the transition state of the gas-phase protolysis Rh(hfac)(CO)2 + HCOOH → Rh(HCOO)(CO)2 + Hhfac (singlet path; Hhfac: hexafluoroacetylacetone (enol), hfac: hexafluoroacetylacetonate) was studied in ωB97X-D3(BJ), where its r(H–O) for the bond being formed equals 1.13 angstrom and its Mayer's bond order for the nascent hydrogen-oxygen bond equals 0.66.